Calculated properties

formula & space group & case & method & remark & result \\
\hline
NiCu$_{2}$(010) surface & Immm, No. 71 & 5.4 Å slab & GGA-PBE & - & average nearest-neighbor distance 2.508 Å; film thickness measured between the outermost atomic centers 3.525 Å; shortest interatomic contact 2.496 Å \\
K(001) surface & Im-3m, No. 229 & 10.4 Å slab & GGA-PBEsol & doubtful & average nearest-neighbor distance 4.520 Å; shortest interatomic contact 4.499 Å \\
Rh(111) surface & Fm-3m, No. 225 & 6.6 Å slab & DFT-LDA & doubtful: the k-mesh, or the interpolation on it, may be too coarse & D(E) averaged from about 0.2 eV below to about 0.2 eV above E$_{F}$ 1.635 states/eV per atom \\
Ga$_{2}$Cu(110) surface & Fm-3m, No. 225 & 10.2 Å slab & rSCAN & - & D(E) averaged from about 0.2 eV below to about 0.2 eV above E$_{F}$ 0.302 states/eV per atom \\
GaAl$_{4}$Sb$_{5}$(11-20) surface & R3m, No. 160 & 8.8 Å slab & DFT-LDA & doubtful: it includes the strain energy of another functional's geometry & surface energy σ 0.71 J/m² \\
GaBNSb(11-20) surface & P3m1, No. 156 & 3.4 Å slab & GGA-PBEsol & - & surface energy σ 0.18 J/m² \\
Ta$_{4}$InTe$_{4}$Se$_{4}$(001) surface & F-43m, No. 216 & 5.5 Å slab & r²SCAN & - & average nearest-neighbor distance 2.620 Å; film thickness measured between the outermost atomic centers 3.272 Å; shortest interatomic contact 2.500 Å \\
GaAlN$_{2}$ & Cm, No. 8 & neutral $\mathrm{V_{N}}$ (site 1 of 4), 32-atom supercell under -3.6% (100) biaxial strain ({0001} of the parent hexagonal lattice) & GGA-PBE & doubtful: the moment doesn't fit the electron count, so bands are partly filled on this k-mesh & theoretical maximum gap around the Fermi energy 2.030 eV; theoretical energy gap between occupied and unoccupied states 0.000 eV \\